DFT results

Task: estimate the RPBE on r2SCAN+rVV10 geometries result for a shorted MFM stack of RhAl(110)/o-ZrO₂(001) (Pca21)/RhAl(110) (t_FE = 8 cation layers, RhAl (CsCl type) strained to the FE, abrupt interfaces, single domain, P referenced to Fm-3m fluorite) (remark: the same calculation in r2SCAN+rVV10 missed its lab check; includes any change in the interface's bonding).
Answer: electron barrier with polarization pointing away from the electrode minus that with it pointing toward the electrode -0.22 eV

Task: estimate the B2GP-PLYP-D3(BJ)//ωB97X-D3(BJ) result for the gas-phase ion-pair formation e⁻ + Ni(CO)3(SMe2) → Ni(CO)2(SMe2)⁻ + CO⁺ + e⁻ (remark: not checked against measurements; the double hybrid and the other functionals disagree; spin-contaminated).
Answer: thermodynamic threshold energy at 0 K 17.19 eV

Task: estimate the r2SCAN+rVV10 result for strontium-doped ZrO₂ in the polar Pca2_1 phase, Sr on 3.12% of cation sites with compensating V_O on 1.56% of O sites (uniform cation-plane-crossing switching path through Pbcm (oxygen crosses), (001) film, ε_biax = +1%, one quasirandom Zr₃₁SrO₆₃ cell).
Answer: volume per cation site (TS) 33.70 Å3 and calculated energy gap (at the transition state) 3.57 eV

Q: What does r2SCAN+rVV10 give for polar orthorhombic (Pca21) Hf0.5Zr0.5O2 with Mg on 3.12% of the cation sites and W on 3.12% of the cation sites (stress-free, one quasi-random Hf15Zr15MgWO64 cell)?
A: The effective coordination of W atoms is 6.3, the average length of bonds to W is 1.971 angstrom, the effective coordination of O atoms is 3.4 and the average length of bonds to O is 2.126 angstrom.